{"formula": "a-Ni₀.₆₈Si₀.₂₇W₀.₀₅", "xc": "r2SCAN meta-GGA", "remark": "a learned potential made the glass; some cells are partly ordered; this method failed its lab check", "total thermal conductivity λ at T = 100 K [W/(m·K)]": 2.30, "total thermal conductivity λ at T = 150 K [W/(m·K)]": 3.30, "total thermal conductivity λ at T = 200 K [W/(m·K)]": 4.23, "total thermal conductivity λ at T = 250 K [W/(m·K)]": 5.14, "total thermal conductivity λ at T = 400 K [W/(m·K)]": 7.84, "total thermal conductivity λ at T = 500 K [W/(m·K)]": 9.65}
{"formula": "amorphous Ni56Y36Si8", "xc": "r2SCAN meta-GGA", "remark": "a learned potential made the glass; this method failed its lab check", "total thermal conductivity λ at T = 100 K [W/(m·K)]": 1.74, "total thermal conductivity λ at T = 150 K [W/(m·K)]": 2.45, "total thermal conductivity λ at T = 200 K [W/(m·K)]": 3.12, "total thermal conductivity λ at T = 250 K [W/(m·K)]": 3.78, "total thermal conductivity λ at T = 400 K [W/(m·K)]": 5.76, "total thermal conductivity λ at T = 500 K [W/(m·K)]": 7.07}
{"formula": "melt-quenched amorphous Mo₀.₅₄B₀.₄P₀.₀₆", "xc": "r2SCAN meta-GGA", "remark": "a learned potential made the glass; this method failed its lab check", "total thermal conductivity λ at T = 600 K [W/(m·K)]": 10.4}
{"formula": "amorphous Ni56Ir28P16", "xc": "r2SCAN meta-GGA", "remark": "a learned potential made the glass; this method failed its lab check", "total thermal conductivity λ at T = 600 K [W/(m·K)]": 13.0}
{"formula": "amorphous Ni66W34", "xc": "r2SCAN meta-GGA", "remark": "a learned potential made the glass; some cells are partly ordered; this method failed its lab check", "total thermal conductivity λ at T = 600 K [W/(m·K)]": 11.7}
{"formula": "a-Ni-Pd (30 at.% Pd, balance Ni)", "xc": "r2SCAN meta-GGA", "remark": "a learned potential made the glass; some cells are partly ordered; this method failed its lab check", "total thermal conductivity λ at T = 100 K [W/(m·K)]": 4.74, "total thermal conductivity λ at T = 150 K [W/(m·K)]": 6.91, "total thermal conductivity λ at T = 200 K [W/(m·K)]": 8.99, "total thermal conductivity λ at T = 250 K [W/(m·K)]": 11.0, "total thermal conductivity λ at T = 400 K [W/(m·K)]": 16.8, "total thermal conductivity λ at T = 500 K [W/(m·K)]": 20.4}
{"formula": "a-Cu-Hf (50 at.% Hf, balance Cu)", "xc": "r2SCAN meta-GGA", "remark": "a learned potential made the glass; this method failed its lab check", "total thermal conductivity λ at T = 600 K [W/(m·K)]": 8.59}
{"formula": "amorphous Zr76Ni24", "xc": "r2SCAN meta-GGA", "remark": "a learned potential made the glass; this method failed its lab check", "total thermal conductivity λ at T = 100 K [W/(m·K)]": 2.08, "total thermal conductivity λ at T = 150 K [W/(m·K)]": 2.93, "total thermal conductivity λ at T = 200 K [W/(m·K)]": 3.75, "total thermal conductivity λ at T = 250 K [W/(m·K)]": 4.57, "total thermal conductivity λ at T = 400 K [W/(m·K)]": 7.05, "total thermal conductivity λ at T = 500 K [W/(m·K)]": 8.72}